r2SCAN-D4/SMD//B3LYP-D4 with no outer waters predicts that the aqueous conversion of [TaO(C3H2O4)(OH)3]²⁻ (distorted octahedral, singlet, ligand bound by 2 carboxyl O) to [Ta(C3H2O4)(OH)5]²⁻ (octahedral, singlet, ligand bound by 1 carboxyl O) (balanced by liquid water; ligand, in any protonation state: malonate) (remark: not checked against measurements) has a standard Gibbs energy change at 25 °C of 22.1 kJ/mol.